Computed values

Crystal  Symmetry  Case  Method  Surface energy [J/m2]
Hf4Sc3N8  C2/m, #12  (001) surface plane  r2SCAN  1.36
Mo2O3  R-3c  (0001) surface  r2SCAN  3.29